Computed values

r2SCAN predicts that a neutral Hf-on-Zr antisite in Hf4ZrN4 in I4/m (36-atom cell) has an avg. 1NN radial relaxation around the defect (+ outward, − inward) of -0.036 Å and a largest displacement of a host atom of 0.036 Å.

PET-OMat-S (machine-learned potential) predicts that the (001) surface of CsAgCl2 in Cmcm (5.5 Å film) has a surface formation energy of 0.10 J/m2.

HSE03 predicts that a F atom occupying a S lattice site in C$_2$SSeTi$_4$ in P-6m2, No. 187 (1 out of 4) has an electronic density of states near the Fermi level (within about 0.4 eV) of 0.317 states/eV per atom.

PET-MAD-S 1.6 (machine-learned potential) predicts that Au$_4$Pd$_3$ in Immm, No. 71 has a Hill-averaged shear modulus G$_H$ of 35.67 GPa, a Hill-averaged Young's modulus of 98.30 GPa, a maximum phonon frequency at Γ (simulation cell) of 171.6 cm-1, a Poisson's ratio (Voigt–Reuss–Hill average) of 0.378, a polycrystalline longitudinal sound velocity of 3.382 km/s and a transverse acoustic velocity v$_T$ in polycrystalline form of 1.498 km/s.

HSE06 gives a Pb atom occupying a Bi lattice site in BiGa$_5$Sr$_5$ in P-6m2, No. 187 (1 out of 4) an electronic density of states near the Fermi level (within about 0.4 eV) of 0.211 states/eV per atom.

TASK predicts that a Sc atom occupying a Hf lattice site in polar orthorhombic HfO$_2$ in Pca2$_1$, No. 29 (1 out of 8) has a total magnetization of the cell of 0.997 Bohr magnetons and a maximum spin magnetic moment on a single atom of 0.411 Bohr magnetons.

MS-B86bl gives a (100) film of TiPd (about 11 Å thick, with Ni for the outermost Pd) a vacuum work function of 3.85 eV.

r2SCAN predicts that B$_4$CaNb in P6/mmm, No. 191 has a unit cell dimension a of 3.109 Å, a length of lattice vector c of 7.490 Å, a ρ$_{calc}$ of 4.668 g/cm³, a mean distance to the closest neighbouring atom of 2.062 Å and a shortest nearest-neighbor distance of 1.795 Å.

HSEsol predicts that the Ge$_4$S$_2$SeTe (11-20) surface in R3m, No. 160 (9.8 Å thick film) has a calculated E$_g$ of 1.22 eV.

PBEsol gives a Nb atom occupying a Hf lattice site in HfO$_4$Zn$_2$ in Pbam, No. 55 (1 out of 4) a total magnetization of the cell of 0.934 Bohr magnetons and a maximum spin magnetic moment on a single atom of 0.657 Bohr magnetons.

rVV10 predicts that a 2D slab of PSb in R3m, No. 160 (5L) (remark: doubtful) has a vacuum work function of 3.96 eV.

AM05 gives Mo$_2$P in I4/mcm, No. 140 an electronic density of states near the Fermi level (within about 0.4 eV) of 0.726 states/eV per atom.

HSEsol gives the Ge$_2$Nb$_2$Ta (1 0 0) surface in P4/mbm, No. 127 (10.2 Å thick film) an electronic density of states near the Fermi level (within about 0.2 eV) of 0.393 states/eV per atom.

rVV10 predicts that a 2D slab of Hf$_3$Se$_{10}$Ti$_2$ in C2/m, No. 12 (2L) has a cleavage energy E$_{cl}$ of 0.42 J/m2.

r2SCAN gives a neutral La monovacancy in Al$_4$Au$_3$La$_2$Pt in P-4m2, No. 115 (cell size N$_{atoms}$ = 30) an avg. 1NN radial relaxation around the defect (+ outward, − inward) of -0.020 Å and a largest displacement of a host atom of 0.062 Å.

HSE06 gives the GeSc (0 0 1) surface in Pnma, No. 62 (8.1 Å thick film) (remark: doubtful: it includes the strain energy of another functional's geometry) a surface formation energy of 1.73 J/m2.

HSE06 gives the (100) surface of FeCo2Pt in I-4m2 (5.4 Å film) a calculated E$_g$ of 0.00 eV.

r2SCAN gives BiPd$_{14}$Pt in Amm2, No. 38 an electronic density of states near the Fermi level (within about 0.4 eV) of 1.448 states/eV per atom.

SevenNet-0 (machine-learned potential) predicts that As$_5$In$_6$P in Cm, No. 8 has a bulk elastic modulus of 43 GPa.

r2SCAN gives a Cd atom occupying an In lattice site in InSn in P-6m2, No. 187 (1 out of 18) an energy of substitution of 0.14 eV.

HSE06 gives the CaFeIrP$_2$ (1 0 0) surface in I-4m2, No. 119 (3.9 Å thick film) (remark: doubtful: it includes the strain energy of another functional's geometry) a surface formation energy of 0.91 J/m2.

PBEsol gives CsNa2Bi in Pmmn an electronic density of states near the Fermi level (within about 0.4 eV) of 0.389 states/eV per atom, a Hill-averaged shear modulus G$_H$ of 5.95 GPa, a Hill-averaged Young's modulus of 15.15 GPa and a Poisson's ratio (Voigt–Reuss–Hill average) of 0.274.

r2SCAN gives RhPdNi2Ge2 in P4mm a unit cell dimension a of 3.559 Å and a length of lattice vector c of 6.237 Å.

PBEsol gives the (010) surface of CsSnSb in C2/m (8.9 Å film) an E$_{vac}$ − E$_{VBM}$ of 3.56 eV.